| crystal | system | method | remark | result |
|---|---|---|---|---|
| H loss from BH2N(C(CH3)(NCH3))(CH3)* to give BHN(C(CH3)(NCH3))(CH3)* + H* on the Ru(10-11) facet | - | harmonic transition-state theory on r2SCAN+rVV10//rev-vdW-DF2 | the same calculation in rev-vdW-DF2 missed its lab check on barriers | log10 of the backward rate constant in s⁻¹ (300 °C, per site at unit coverages) 8.1; log10 of the reaction probability per collision from the gas (300 °C) 0.0 |
| the reaction CH3OH* → CH3O* + H* on Mo(321) precovered with 2.7 CH2CHCH2 per nm² | 1.11 nm² cell | harmonic transition-state theory on r2SCAN+rVV10//rev-vdW-DF2 | the same calculation in rev-vdW-DF2 missed its lab check on clean surfaces' barriers; the layer rearranges into a higher form than its reference, and a lower one may exist | log10 of the backward rate constant in s⁻¹ (300 °C, per site at unit coverages) -4.7 |
| CHOH* → HCO* + H* on Al/Cu-terminated θ-CuAl2(101) | - | harmonic transition-state theory on RPBE//rev-vdW-DF2 | the surface itself rearranges | log10 of the backward rate constant in s⁻¹ (300 °C, per site at unit coverages) 3.7 |
| reaction AlH(Cp)* → AlH* + (Cp)* on Al-terminated NiAl(100) | - | harmonic transition-state theory on rev-vdW-DF2 | this method missed its lab check on barriers; the barrier may be far too high, as the path may not begin at the reactant's lowest pose; no saddle, as the path falls straight to the products | log10 of the backward rate constant in s⁻¹ (300 °C, per site at unit coverages) 2.3 |
| the reaction TiCp2* → Ti(Cp)* + (Cp)* on Si-terminated C49-TiSi2(021) (axes a < c < b) | - | harmonic transition-state theory on optB88-vdW//rev-vdW-DF2 | the same calculation in rev-vdW-DF2 missed its lab check on barriers | log10 of the backward rate constant in s⁻¹ (300 °C, per site at unit coverages) 1.5 |
| CH3CH2OH* → CH3CHOH* + H* on Rh(111) precovered with 3.0 PF3/nm² | lateral cell area: 1.01 nm² | harmonic transition-state theory on RPBE//rev-vdW-DF2 | - | log10 of the backward rate constant in s⁻¹ (300 °C, per site at unit coverages) 7.5 |
| the reaction Mo(NH)(CO)3* → Mo(CO)3* + NH* on Mo/N-terminated β-Mo2N(001) | - | harmonic transition-state theory on r2SCAN+rVV10//rev-vdW-DF2 | the same calculation in rev-vdW-DF2 missed its lab check on barriers; a ligand is bound by another atom than usual | log10 of the backward rate constant in s⁻¹ (300 °C, per site at unit coverages) 9.1 |
| the reaction Ir(cod)(Cp)* + O* → Ir(cyclo[CCH2CH2CHCHCH2CH2CH])(Cp)* + OH* on Ir(111) | cod: 1,5-cyclooctadiene | harmonic transition-state theory on r2SCAN+rVV10//rev-vdW-DF2 | the same calculation in rev-vdW-DF2 missed its lab check on barriers; an adsorbate's ring lies on the surface, and has nearly left its metal; a lower path, on which other bonds change too, may exist | log10 of the backward rate constant in s⁻¹ (300 °C, per site at unit coverages) -14.7 |
| bond scission step c-[C(CH3)(SiI2)CHCHCHCH]* → c-[C(CH3)(SiI)CHCHCHCH]* + I* on the Sc/Si termination of ScSi(010) (lattice constants c < a < b) | - | harmonic transition-state theory on RPBE//rev-vdW-DF2 | further bonds break past the saddle | log10 of the backward rate constant in s⁻¹ (300 °C, per site at unit coverages) 8.3 |
| SiH2I2* → SiHI2* + H* step on Si-terminated t-MoSi2(112) at a PF3 precoverage of 4.0 nm⁻² | lateral cell area: 1.24 nm² | harmonic transition-state theory on r2SCAN+rVV10//rev-vdW-DF2 | the same calculation in rev-vdW-DF2 missed its lab check on clean surfaces' barriers; the surface itself rearranges; the layer rearranges into a lower form than its reference; an adsorbed state may be short-lived; the layer has a lower arrangement that the search missed; the search may have missed a lower arrangement of the layer; only an estimate, as no saddle converged; may be too fast, as any rise to the separated fragments isn't counted | log10 of the backward rate constant in s⁻¹ (300 °C, per site at unit coverages) -7.0 |
| elementary step *SiH3F → *SiH3 + *F on the Ni/Si-terminated (010) facet of NiSi in the cell setting with b < a < c | - | harmonic transition-state theory on RPBE//rev-vdW-DF2 | a pose with a barely broken bond is lower | log10 of the backward rate constant in s⁻¹ (300 °C, per site at unit coverages) 2.3 |